Formula  Symmetry  System  Method  Remark  Result  experiment
Al4PAs2Sb  No. 160  uniaxially strained by +1% along [0001]  MACE-MPA-0 (machine-learned potential)  -  minimum optical phonon frequency ω_min at the Γ point (imaginary modes negative) 53.64 cm-1  -
ordered Sn0.5Si0.5O2  No. 65  -  CHGNet 0.3.0 (machine-learned potential)  -  minimum optical phonon frequency ω_min at the Γ point (imaginary modes negative) 118.2 cm-1  -
Sn2Ge2TeO  P4mm  -  MACE-MPA-0 (machine-learned potential)  -  minimum optical phonon frequency ω_min at the Γ point (imaginary modes negative) -270.7 cm-1  -
Na2TaNbO6  No. 38  -  revPBE  -  minimum optical phonon frequency ω_min at the Γ point (imaginary modes negative) 52.05 cm-1  -
CdCl2-type nickelous chloride  -  -2% biaxial strain parallel to (0001)  DFT (LDA)  -  minimum optical phonon frequency ω_min at the Γ point (imaginary modes negative) 186.9 cm-1  -
MoSeTe  -  ultrathin sheet, in-plane ε_xx = ε_yy = -2.4%  DFT (PBEsol)  -  minimum optical phonon frequency ω_min at the Γ point (imaginary modes negative) 138.0 cm-1  -
Sn3Ge3N8  R3  -  PET-OMat-S (machine-learned potential)  -  minimum optical phonon frequency ω_min at the Γ point (imaginary modes negative) 90.90 cm-1  -
Cu4Sn4AsP3  No. 215  -  MACE-MPA-0 (machine-learned potential)  -  minimum optical phonon frequency ω_min at the Γ point (imaginary modes negative) -75.88 cm-1  -
CaGa2H2  No. 164  -  PET-OMat-S (machine-learned potential)  -  minimum optical phonon frequency ω_min at the Γ point (imaginary modes negative) 66.11 cm-1  -
VSi2 (vanadium disilicide)  No. 139  -  PET-MAD-S 1.6 (machine-learned potential)  -  minimum optical phonon frequency ω_min at the Γ point (imaginary modes negative) 341.4 cm-1  -
PtTe2  P-3m1  -  vdW-DF  doubtful: it relaxed to a cell whose proportions differ from the given one's by over 8%  minimum optical phonon frequency ω_min at the Γ point (imaginary modes negative) 102.2 cm-1  -
SrSnMoO6  No. 149  -  SevenNet-0 (machine-learned potential)  -  minimum optical phonon frequency ω_min at the Γ point (imaginary modes negative) 68.74 cm-1  -
L10 NiCu  -  -  DFT (LDA)  -  minimum optical phonon frequency ω_min at the Γ point (imaginary modes negative) 205.3 cm-1  -
InSbSe2Te  No. 160  -  PBE+D3(BJ)  -  minimum optical phonon frequency ω_min at the Γ point (imaginary modes negative) 44.53 cm-1  -
zincblende Si0.5Ge0.5  -  under biaxial strain of +3.6% in the (110) plane, other dimensions fixed  DFT (PBE)  -  minimum optical phonon frequency ω_min at the Γ point (imaginary modes negative) 364.0 cm-1  -
WSiC2  No. 186  under biaxial strain of -3% in the (0001) plane, other dimensions fixed  DFT (PBE)  -  minimum optical phonon frequency ω_min at the Γ point (imaginary modes negative) 56.25 cm-1  -
ordered Ga0.5Al0.5N  No. 160  +3% biaxial strain parallel to (11-20)  DFT (r2SCAN)  -  minimum optical phonon frequency ω_min at the Γ point (imaginary modes negative) 182.5 cm-1  -
ordered Sc0.5Al0.5N  No. 166  -  DFT (PBEsol)  -  minimum optical phonon frequency ω_min at the Γ point (imaginary modes negative) 217.2 cm-1; average ε_∞ 8.108  -
wurtzite zinc monosulfide  No. 186  -1.2% biaxial strain parallel to (11-20)  DFT (PBE)  -  minimum optical phonon frequency ω_min at the Γ point (imaginary modes negative) 65.04 cm-1; average ε_∞ 5.840; directionally averaged long-wavelength refractive index 2.417  unstrained ZnS (sphalerite, F-43m): electronic permittivity = 5.2; unstrained ZnS (β, cubic, F-43m): refractive index = 2.368 (single crystal, at 589 nm)
ordered Si0.5Sn0.5  No. 186  +1% biaxial strain parallel to (0001)  DFT (PBE)  -  minimum optical phonon frequency ω_min at the Γ point (imaginary modes negative) 46.68 cm-1  -
Ru2NiAl  Fm-3m  at 6 GPa  DFT (PBEsol)  -  minimum optical phonon frequency ω_min at the Γ point (imaginary modes negative) 159.3 cm-1  -
Ag2PbBiI  No. 156  -  rev-vdW-DF2  -  minimum optical phonon frequency ω_min at the Γ point (imaginary modes negative) 20.64 cm-1  -
Ga2O3 (gallium sesquioxide)  No. 160  -  AM05  -  minimum optical phonon frequency ω_min at the Γ point (imaginary modes negative) 120.2 cm-1  -
NiAs-type titanium monosulphide  -  uniaxially strained by +1.5% along [11-20]  vdW-DF-C09  -  minimum optical phonon frequency ω_min at the Γ point (imaginary modes negative) 246.4 cm-1  -